compound; space group; method; remark; energy of formation [eV per atom]
tetragonal Ru₃Al₅; P4mm; HSE06 hybrid DFT; doubtful: it includes the strain energy of another functional's geometry; -0.4
hexagonal Y₂S; P6₃mc; r2SCAN meta-GGA; -; -1.5
ZrNb2N3; P-6m2; r2SCAN+SOC; -; -1.5
TaNbSi3As; Cm; r2SCAN+SOC; doubtful: it includes the strain energy of another functional's geometry; -0.1
cubic Ba₂AuCu; Fm-3m; r2SCAN meta-GGA; -; -0.3
RbKAgP; P21/m; DFT-LDA; -; -0.4
Zr3C2S; P63/mmc; OFR2; doubtful: it includes the strain energy of another functional's geometry; -1.4
monoclinic MgNa₂SnSSe₃; Cm; BEEF-vdW; -; -0.9